Calculated properties

trigonal InGeO3 (P-31m) was studied in DFT-PBEsol, where its stiffness matrix element C13 equals 67.46 GPa, its stiffness matrix element C33 equals 138.5 GPa, its stiffness matrix element C44 equals 30.16 GPa, its νH equals 0.322, its vL (polycrystal) equals 5.561 km/s and its polycrystalline transverse sound velocity equals 2.850 km/s.
Rb2CdGeSe4 (I-4) (on the lattice of K2CdGeSe4) was studied in DFT-PBEsol, where its directional harmonic mean hole mass ⟨1/mh*⟩⁻¹ equals 0.602 mₑ and its median optical excitation energy equals 4.947 eV.